Computed values

r2SCAN+rVV10 predicts that the reaction As-Se + NH3 → As-NH2 + H-Se of one molecule with one As-Se bond in glassy As2Se3 (at one typical 2.41 Å bond of the attacked AsSe3 unit, leaving Se shared by 2 As with a bond angle of 94°, product-state values) (remark: a learned potential made the glass) has a net charge on the attacked As by Bader partitioning of 0.84 e, a net Bader charge on the departing Se of -0.12 e, a Bader charge on the N atom of the molecule of -1.27 e and a QTAIM charge of the transferred H atom of -0.04 e.